Simulation summary

Li3Zn (space group No. 139) | HSE06 | calculated electronic band gap: 0.00 eV
HfMoS2Te2 (space group No. 156) | TM (remark: doubtful: it includes the strain energy of another functional's geometry) | formation energy: -0.79 eV atom⁻¹